Computed values

Calculations on Na₂HgIn₂I₆ (sodium mercury indium iodide) (space group P-1) with r2SCAN+rVV10 yield an E above hull of 68 meV atom⁻¹, an atomization energy per atom of 2.34 eV/atom, a density of 4.15 g/cc and a formation energy with SOC of -0.780 eV/atom.
With r2SCAN+rVV10, we obtain for Ba₂PdCuBi₂ intermetallic (space group P-6m2) (remark: metallic, and in good metals electrons carry most of the heat) a bulk modulus divided by modulus of rigidity of 2.03, a speed of sound (longitudinal) of 3.23 km s⁻¹, a transverse sound velocity of 1.76 km s⁻¹, an average sound velocity of 1.96 km s⁻¹, a Debye temperature θ_D of 186 K and a κ_L,min of 0.38 W/m-K.
Calculations on BaCdSn2F8 (space group P2/m) with r2SCAN+rVV10 yield an E above hull of 74 meV atom⁻¹, an atomization energy per atom of 4.33 eV/atom, a density of 5.40 g/cc and a formation energy with SOC of -2.857 eV/atom.
Calculations on Bi₃SbSe₃ (space group P2₁/m) with r2SCAN+rVV10 yield a computed min. direct gap of 0.62 eV and a computed fundamental gap including spin–orbit effects of 0.00 eV.